Mo substituting for Si at the asymmetric 60° grain boundary (-9 3 4)/(-5 -1 20) in C11b MoSi2 (lowest-energy configuration found, 6.63 antisites/nm²) was studied in DFT (r2SCAN) (remark: not checked against measurements; a lower structure may exist), where its mean energy of segregation per antisite defect from a substitutional lattice site in bulk MoSi₂ (negative if exothermic) equals -3.45 eV.